- ScBiO3 (R-3, No. 148): evGW0@PBEsol calculated band gap 3.22 eV
- BiSbSeTe2 (P2/m, No. 10): HSE06+D3(BJ) calculated band gap 0.20 eV